{"compound": "cubic Cs2TcBr6(1 1 1)", "space_group": "Fm-3m, cubic", "system": "12.1 Å thick layer", "method": "PBEsol", "work function [eV]": 4.99}